When CoLaPoO6 (P312) is calculated with optB88-vdW, the volume per atom is 14.1 Å³/atom.

We ran DFT-HSE06 on Zn2Ba2SiGe (P-6m2) and found that its bulk modulus K is 45 GPa.

We ran DFT-PBEsol on Ca4N2HI (R-3m) and found that its direction-averaged hole mass m_h (harmonic mean) is 0.543 m0, its arithmetic mean of the Voigt and Reuss shear moduli is 38.32 GPa, its VRH Young's modulus is 93.32 GPa, its elastic tensor component C11 is 131.8 GPa and its elastic tensor component C12 is 36.27 GPa.

We ran r²SCAN+D3(BJ) on bromine pentafluoride (Cmc2_1) and found that its distance from F to its farthest first-shell neighbor is 1.828 Å.

We ran DFT-PBEsol on In5Al2P4As3 (R3m) (+1.6% biaxial strain in the (0001) plane) and found that its energy difference ΔE with respect to the unstrained lattice is 5.362 meV per atom and its average of the two in-plane principal stresses (tension taken as positive) is 2.100 GPa.

When VSr3AsO8 (R3m) is calculated with r²SCAN+D3(BJ)-ATM, the volume per atom is 13.8 Å³/atom.

We ran DFT-r2SCAN on AlMgBa (I4/mmm) (+2% uniaxial strain along [110], other dimensions held) and found that its DOS near E_F (about ±0.2 eV) is 0.651 states/eV per atom, its energy difference ΔE with respect to the unstrained lattice is 2.239 meV per atom and its uniaxial tensile stress (negative in compression) is 1.058 GPa.

We ran DFT-PBEsol on Al2InSc2N5 (R-3m) and found that its static relative permittivity is 33.1.

When GaAl3P2As2 (Amm2) (-1.6% uniaxial strain along [100]) is calculated with DFT-r2SCAN, the theoretical E_gap is 1.43 eV.

When SnCaK2O4 (P2/m) is calculated with optB88-vdW, the electron effective mass is 0.35 m0.

We ran PET-MAD-S 1.6 (machine-learned potential) on In2Au2S3Se (C2) and found that its bulk modulus K is 24 GPa.

When BaNiSO (Cmcm) is calculated with DFT-r2SCAN, the volume per atom is 18.5 Å³/atom.

When Ca4PTe2Cl (I4/mmm) is calculated with DFT-PBEsol, the E_f is -1.65 eV atom⁻¹.

When PtPdBr6 (R-3) is calculated with DFT-r2SCAN (remark: doubtful: a missing or small moment may come from starting with too little spin, or none), the DOS near E_F (about ±0.2 eV) is 0.783 states/eV per atom.

When Rh2WMg (P4/mmm) is calculated with DFT-PBEsol, the θ_D from elastic constants is 397.4 K.

When AlIn2P2As (Cm) (at 2 GPa) is calculated with DFT-HSE06, the theoretical direct band gap is 1.784 eV.

We ran DFT-PBEsol on SnZnAu2Te4 (I-4) and found that its E_f is -0.12 eV atom⁻¹.

We ran DFT-r2SCAN on calcium orthostannate (Pbam) (-1.5% biaxial strain in the (001) plane) and found that its energy difference ΔE with respect to the unstrained lattice is 4.982 meV per atom and its average of the two in-plane principal stresses (tension taken as positive) is -4.152 GPa.

We ran DFT-r2SCAN on Hg2SnSiBi4 (I-4) and found that its E_f is 0.19 eV atom⁻¹.

When HfFeIrIn (F-43m) (+2.4% biaxial strain in the (110) plane, other dimensions held) is calculated with AM05, the theoretical E_gap is 0.00 eV.

We ran DFT-HSE06 on CdZnS2 (Pmc2_1) (remark: doubtful: it includes the strain energy of another functional's geometry) and found that its ΔE_mix vs. P63mc CdS and P63mc ZnS is 10.75 meV per atom.

When Co5Nb (Cmmm) is calculated with DFT-r2SCAN, the volume per atom is 11.7 Å³/atom.

We ran HISS on BaCaO2 (P63/mmc) and found that its theoretical E_gap is 4.97 eV.

We ran DFT-HSE06 on Nb2MoTaTi2C6 (C2) and found that its DOS near E_F (about ±0.4 eV) is 0.255 states/eV per atom and its highest zone-center phonon frequency of the computed cell is 737.4 cm^-1.